r²SCAN+rVV10 gives Y5PTe5 in C2/m a N(EF) of 0.35 per eV per atom.
r²SCAN+rVV10 predicts that Sn5TeSe4 in C2/m has a N(EF) of 0.006 per eV per atom.
DFT-r2SCAN gives FePS in P2/m a N(EF) of 0.098 per eV per atom.
DFT-r2SCAN gives YGa2Al in Cmcm a N(EF) of 0.22 per eV per atom.